| Compound | System | Method | Remark | Reaction energy of ligand uptake [eV] |
|---|---|---|---|---|
| (100) surface of HfF4 | reaction Hf(OiPr)2* + F* + iPrOH(g) → Hf(OiPr)3* + HF(g) at a top Hf atom (originally bonded to 6 F), 1.52 nm² cell | RPBE//r²SCAN+rVV10 | not checked against measurements; a state may be metastable | 1.64 |
| YF3(010) with an extra YF3 formula unit | reaction Y* + F* + Hhfac(g) → Y(hfac)* + HF(g) at the added Y atom (originally bonded to 6 F), 1.66 nm² cell | RPBE//r²SCAN+rVV10 | not checked against measurements | -0.02 |
| bare (010) face of beta-phase Ga2O3 | reaction GaCl3* + CO(g) → GaCl3(CO)* at a top Ga atom (originally bonded to 3 O), 1.37 nm² cell | r²SCAN+rVV10 | not checked against measurements; a state may be metastable; the surface is metastable, as it has a lower form | 0.17 |
| fluorinated bixbyite Y2O3(111) with 3.1 F/nm² | reaction Y(NMe2)* + F* + HNMe2(g) → Y(NMe2)2* + HF(g) at a top Y atom (originally bonded to 3 O and 3 F), 1.94 nm² cell | HSE06-D3(BJ)//r²SCAN+rVV10 | not checked against measurements; a state may be metastable | 1.95 |
| beta-PbF2 (111) | reaction Pb* + F* + SiBr4(g) → PbBr* + SiFBr3(g) at a top Pb atom (originally bonded to 7 F), 1.35 nm² cell | r²SCAN+rVV10 | not checked against measurements; may include a rearrangement of the surface | -1.20 |
| (110) surface of ZnF2 | reaction Zn(OH)* + F* + H2O(g) → Zn(OH)2* + HF(g) at a top Zn atom (originally bonded to 5 F), 1.65 nm² cell | RPBE//r²SCAN+rVV10 | not checked against measurements | 0.22 |
| fluorinated monoclinic ZrO2(-111), with 18.0 F per nm² | reaction Zr(NMe2)* + F* + HNMe2(g) → Zr(NMe2)2* + HF(g) at a top Zr atom (originally bonded to 6 F; already out on the surface, 6.4 Å from its lattice site), in a rebuilt form of the surface, 1.33 nm² cell | HSE06-D3(BJ)//r²SCAN+rVV10 | not checked against measurements; includes a rearrangement of the surface; the surface has many rebuilt forms, and lower ones may exist; the surface is metastable, as it has a lower form | 0.88 |
| HfOF2 in the amorphous phase | reaction Hf(NMe2)* + F* + Ga(NMe2)3(g) → Hf(NMe2)2* + GaF(NMe2)2(g) at a top Hf atom (originally bonded to 6 F), 1.39 nm² cell | rev-vdW-DF2//r²SCAN+rVV10 | not checked against measurements; one site of one small amorphous model | 0.03 |
| GaF3(01-12) at its fivefold site | reaction Ga* + CO(g) → Ga(CO)* at a top Ga atom (originally bonded to 5 F), 2.01 nm² cell | r²SCAN+rVV10 | not checked against measurements | -1.00 |
| (10-10) surface of LaCl3 | reaction La* + Cl* + H2(g) → LaH* + HCl(g) at a top La atom (originally bonded to 8 Cl), 1.96 nm² cell | HSE06-D3(BJ)//r²SCAN+rVV10 | not checked against measurements | 2.27 |
| clean In2O3(111) surface of the bixbyite phase | reaction InCl3(py)* + pyridine(g) → InCl3(py)2* (py = pyridine) at a top In atom (originally bonded to 5 O), 1.78 nm² cell | rev-vdW-DF2//r²SCAN+rVV10 | not checked against measurements; a state may be metastable | -1.15 |
| GaN(0001), with three Cl for every four top Ga atoms | reaction Ga(acac)* + Cl* + Hacac(g) → Ga(acac)2* + HCl(g) at a top Ga atom (originally bonded to 3 N and 2 Cl), 1.05 nm² cell | r²SCAN+rVV10 | not checked against measurements; a state may be metastable; the polar slab has an unscreened field | 2.65 |
| (111) surface of BaF2 | reaction BaCl* + F* + HCl(g) → BaCl2* + HF(g) at a top Ba atom (originally bonded to 7 F), 1.48 nm² cell | r²SCAN+rVV10 | not checked against measurements | -0.19 |
| (001) surface of SnF4 | reaction Sn* + NMe3(g) → Sn(NMe3)* at a top Sn atom (originally bonded to 6 F), 1.65 nm² cell | ωB97M-V//r²SCAN+rVV10 | not checked against measurements | -1.90 |
| pristine Cr2O3(01-12) surface | reaction Cr(HCOO)2* + HCOOH(g) → Cr(HCOO)3* + H* (on O) at a top Cr atom (originally bonded to 5 O), 1.32 nm² cell | RPBE//r²SCAN+rVV10 | not checked against measurements; a state may be metastable; the last uptake includes an O atom's return to its site | -0.97 |
| (100) surface of LiF | reaction Li* + F* + CF3COOH(g) → Li(CF3COO)* + HF(g) at a top Li atom (originally bonded to 5 F), 1.18 nm² cell | r²SCAN+rVV10 | not checked against measurements | 0.26 |